* monoclinic K2C4N4IBr [#12]: SCAN (remark: doubtful: it includes the strain energy of another functional's geometry) KC2N2I–KC2N2Br mixing energy (C2/m endmembers as reference) 0.800 meV atom⁻¹